Compound & Space group & System & Theory & Remark & Result \\
\hline
cubic copper & Fm$\bar{3}$m & (111) cleavage through a layer of interstitial H, H areal density 4.52 nm⁻², i.e. 1 per 4 in-plane primitive cells, uncharged cell, interlayer spacing 2.06 Å at the cut & PBEsol on rescaled r2SCAN geometries & not checked against measurements & relaxed work of separation W$_{sep}$ (both surfaces combined) 2.78 J/m² \\
SiF(ads) on RuSi(110) (CsCl structure type), mixed Ru–Si termination & - & supercell area of 0.97 nm² & rev-vdW-DF2 & - & Φ at 1.0 adsorbates per nm² 5.23 eV; Δq$_{Bader}$ per adsorbate (mean, negative for electron gain) at 1.0 nm⁻² 0.46 e; Φ at 4.1 adsorbates per nm² 5.34 eV; Δq$_{Bader}$ per adsorbate (mean, negative for electron gain) at 4.1 nm⁻² 0.48 e; Φ at 8.2 adsorbates per nm² 6.47 eV; Δq$_{Bader}$ per adsorbate (mean, negative for electron gain) at 8.2 nm⁻² 0.20 e \\
rock salt GaN with Ca on 25% of the cation sites and Zr on 25% of the cation sites & - & stress-free, one quasi-random Ga24Ca12Zr12N48 cell & LDA & the same calculation in r2SCAN+rVV10 missed its lab check & E − E$_{wz}$ 103.6 meV per formula unit \\
amorphous InGaZnO4 of low density (5.24 g/cm³) & - & Ga atom (bonded to 4 O; 2.60 Å from the defect) at interstitial H (charge -1; as a hydroxyl; nearest metals Zn at 2.4 Å, Ga at 2.6 Å, In at 2.6 Å, In at 2.7 Å and Ga at 2.9 Å) & HSE06 on r2SCAN geometries & such values missed their lab check; a learned potential made the glass; metals trap two of the electrons, and in HSE06 such forms are almost never as stable as charge +1; the sign means little, as η is near 1 & C_Q (e²qQ/h) of ⁷¹Ga 11.4 MHz \\
gas-phase dissociation WO2H(OiPr) → WO2(OiPr) + H & - & - & B2GP-PLYP-D3(BJ)//ωB97X-D3(BJ) & not checked against measurements & D_0 3.45 eV \\
O vacancy in amorphous In–Ga–Zn–O with a cation ratio In:Ga:Zn of 1:1:4 & - & - & r2SCAN & a learned potential made the glass; not checked against measurements; the RPA puts such levels lower in energy; some of its traps are shallow in r2SCAN, and may ionise in a larger cell & spread (1σ) of the +2/0 defect transition level over sites 0.34 eV; standard deviation over sites of the transition level ε(+2/0), including any exothermic hop at each charge 0.31 eV; site-to-site standard deviation of the ε(+2/0) charge-transition level, both charge states at the same site 0.22 eV \\
the reaction Ni(PF3)* → Ni* + PF3* on Al/Ni-terminated NiAl(110) & - & - & optB88-vdW//rev-vdW-DF2 & the same calculation in rev-vdW-DF2 missed its lab check; an earlier saddle may be higher; the saddle is mainly another motion than the bond's breaking & activation energy (E$_a$) relative to the adsorbed reactant state 0.85 eV \\
ferroelectric orthorhombic (Pca2_1) ZrO$_2$ with 4.69% uncompensated oxygen vacancies (per O site) & - & σ = 0, Zr$_{32}$O$_{61}$ simulation cell, monodomain, direction 1 = longest axis, direction 3 = +P defined from the fluorite structure & r2SCAN+rVV10 & - & clamped-ion piezoelectric stress constant e33 0.67 C/m²; internal-strain contribution to the piezoelectric constant e33 -2.91 C/m²; elastic stiffness coefficient C33, clamped-ion contribution 393 GPa \\
gaseous CCl2I2 & - & name: dichlorodiiodomethane & ωB97X-D3(BJ) & - & distance between the central C atom and a coordinating Cl atom 1.757 Å; distance between the central C atom and a coordinating I atom 2.128 Å; bond angle ∠(Cl–C–Cl) 110 degrees; θ(Cl–C–I) 109 degrees; bond angle ∠(I–C–I) 109 degrees \\
amorphous Ga-Zn oxide (Ga:Zn = 1:2) & - & O atom (neighbours Ga at 1.86 Å (which has 4 O), Zn at 1.97 Å (4 O), Zn at 2.01 Å (4 O), Zn at 2.34 Å (4 O); 1.54 Å from the defect) at an O vacancy (charge +2; the missing O was bonded to 2 Ga and 2 Zn; nearest metals Zn at 1.6 Å, Zn at 2.1 Å, Ga at 2.4 Å, Ga at 2.9 Å and Zn at 3.1 Å) & LAK on r2SCAN geometries & such values missed their lab check; a learned potential made the glass; includes a lasting rearrangement of the glass & ¹⁷O quadrupolar coupling constant C_Q 3.98 MHz; electric-field-gradient (EFG) asymmetry η 0.50 \\
beta-Ga2O3 & C2/m & interstitial N, net spin 1 μB at charge 0 and 0 μB at charge -1, in a metastable form at charge 0 & HSE06 & - & (0/−1) charge transition level above the VBM 2.57 eV; (0/−1) charge transition level below the CBM 1.63 eV \\
breaking of the Si-N bond in a cluster model of SiCN, Si(NH$_2$)$_3$-N(CH$_3$)$_2$, by HF with H$_3$O⁺ participation in the aqueous phase & - & microsolvated by 3 additional H2O, c(preassociated etchant) = 1 mol/L, competing associative path, not the lowest path found & r2SCAN-D4/SMD//B3LYP-D4 & this method missed its lab check; ωB97M-V's Si-N barriers are far below those from measured etch rates & free energy of activation ΔG$_{act}$ (25 °C, max. rise from reactants or any prior minimum) 44.6 kJ mol⁻¹ \\
surface reaction TaH$_2$(ads) + H(ads) → TaH(ads) + H$_2$(ads) on N-terminated ε-TaN(10$\bar{1}$1) & - & - & harmonic transition-state theory on RPBE//rev-vdW-DF2 & freeing the products takes more than this barrier; an earlier saddle may be higher; a reactant or product has no intact minimum & lg(k$_f$/s⁻¹) at 200 °C, site-normalised, unit coverages -2.2; lg(k$_f$/s⁻¹) at 300 °C, site-normalised, unit coverages 0.6; lg(k$_f$/s⁻¹) at 400 °C, site-normalised, unit coverages 2.6 \\
bare monoclinic HfO2(-111) & - & ordered monolayer of the thiol C7H8S (R-SH → RS* + H*, R = benzyl, H* on a surface anion) & optB88-vdW on rev-vdW-DF2 geometries & not checked against measurements; a small difference, which magnifies errors; at one density or more, protons moved, so the layer isn't quite the equation's product & incremental reaction energy per added molecule (2.29 → 4.58 nm⁻², negative if exothermic) -1.3 eV \\
amorphous SiO2 on amorphous InGaZnO4 (model 2) & - & O atom (bonded to 2 Si at 1.60 to 1.61 Å with an angle of 148°; 5.7 Å into the amorphous SiO2 from the interface) in a stack & HSE06 ΔSCF & atoms' shifts narrowly missed their lab check; one small model of the interface; includes this model's interface dipole & core-level shift (CLS) of O 1s from its mean binding energy at interior sites of the amorphous InGaZnO$_4$ 1.83 eV \\
atomic O adsorbed on hydroxylated monoclinic ZrO2(-111), with 2.3 terminal OH, 2.3 bridging OH and 2.3 H2O per nm² & - & coverage 0.75 per nm² & r2SCAN+rVV10 & - & shortest O-Zr bond length between adsorbate and surface 2.14 Å; shortest bond from adsorbate O to surface O 1.47 Å \\
the gas-phase ligand exchange HfI4 + AlH(CH3)2 → HfHI3 + Al(CH3)2I & - & - & ωB97X-D3(BJ) & - & Δ$_r$S(298 K, 1 bar) 22.6 J/(mol K); ΔZPE of reaction 1.5 kJ mol⁻¹ \\
non-crystalline In–Ga–Zn oxide with [In]:[Ga]:[Zn] = 1:1:2 & - & O atom (neighbours Ga at 1.84 Å (which has 4 O), Zn at 2.03 Å (4 O), In at 2.22 Å (5 O), Zn at 2.25 Å (4 O); 3.79 Å from the defect) at an O vacancy holding one H (charge -1; as H on metal; the missing O was bonded to 2 In and 2 Zn; nearest metals Zn at 1.6 Å, In at 1.9 Å, Zn at 2.3 Å, In at 2.8 Å and Zn at 3.5 Å) & LAK on r2SCAN geometries & such values missed their lab check; a learned potential made the glass; metals trap two of the electrons, and in HSE06 such forms are almost never as stable as charge +1 & ¹⁷O quadrupolar coupling constant C_Q -2.03 MHz; electric-field-gradient (EFG) asymmetry η 0.54 \\
CuAu-ordered Ga$_{0.5}$Al$_{0.5}$As & P$\bar{4}$m2 & Ti incorporated on the Ga sublattice (TiGa), chemically ordered alloy & DD-RSH-CAM & this method missed its lab check on levels & ZPL for capture of a valence-band hole (initial charge state -1) 1.40 eV; Franck–Condon relaxation energy on hole trapping by the -1 charge state 0.15 eV; average phonon energy for hole capture in charge state -1 32 meV; S (Huang–Rhys, lower bound) for h⁺ capture at q = -1 4.6; classical barrier ΔE$_b$ for non-radiative hole capture in the -1 charge state 2.67 eV; peak emission energy E$_{em}$ for hole capture at charge -1 (if radiative) 1.26 eV \\
C & Fd-3m & In on C's site, charge +1, 2 unpaired electrons, no free-carrier scattering, 1e20 defects/cm³ & HSE06 (partly with r2SCAN force constants) + T-matrix and Boltzmann transport & the same calculation in r2SCAN missed its lab check on dopants that give free carriers; leaves out scattering by the defect's spin or reorientation; rough, as its spin state depends on the k-points & κ$_L$ (300 K, boundary MFP 20 nm) 59.0 W/m-K; κ$_L$ (300 K, boundary MFP 100 nm) 142 W/m-K; κ$_L$ (300 K, boundary MFP 1000 nm) 232 W/m-K \\
a stack of orthorhombic Hf0.5Zr0.5O2 between TiN(111) electrodes & - & interface 1 & LAK & one small model of the interface; the same calculation in HSE06 failed its lab check & metal–dielectric conduction band offset (CBO) relative to E$_F$ 0.50 eV \\
Br in place of one Ru atom 3.9 Å below the stepped Ru(10-15) surface & - & - & r2SCAN+rVV10 on rescaled rev-vdW-DF2 geometries & the same calculation in rev-vdW-DF2 missed its lab check on pure metals & formation energy of substitutional Br on the Ru site relative to HBr(g) − 1/2 H$_2$(g) and Ru(s) 4.48 eV \\
wurtzite-type AlN with beryllium substituted on 8.33% and zirconium on 8.33% of the cation sites & - & relaxed lattice parameters and positions (zero stress), one Al$_{40}$Be$_4$Zr$_4$N$_{48}$ SQS, no configurational averaging & r2SCAN+rVV10 & - & κ$_⊥$ (static, perpendicular to c, fixed strain) 9.03; static dielectric tensor component ε$_{33}$ at fixed strain 13.16 \\
Cu$_2$O(100) with 5.6 bridging OH per 100 Å² (model for the native oxide on copper) & - & reaction [C5H7O2]* + Ru(EtCp)2 → EtCp* + [C5H7O2]Ru(EtCp)* (Ru(EtCp)2 = bis(ethylcyclopentadienyl)ruthenium) at a full inhibitor layer of acetylacetone (enol) (bound by Hacac + OH* → C5H7O2* + H2O; 2.8 per nm²), surface cell area 1.43 nm² & r2SCAN+rVV10 & not checked against measurements & reaction energy before product desorption, relative to the separated reactants 1.86 eV \\